Task: estimate the GGA-PBEsol result for BaSnO2S (space group P4/mmm) (remark: doubtful).
Answer: density of states within about 0.2 eV of the Fermi energy 0.096 states/eV per atom

Q: What does GGA-PBEsol give for BaSrHfNbO6 (space group F-43m)?
A: The density of states within about 0.2 eV of the Fermi energy is 0.208 states/eV per atom.

Q: What does PET-OMAD-S (machine-learned potential) give for LiInS2 (space group Pmmm)?
A: The formation energy from the elements is -0.6 eV atom⁻¹.

Task: estimate the GGA-PBE result for Li2RhScO4 (space group P-3m1).
Answer: computed energy gap 1.1 eV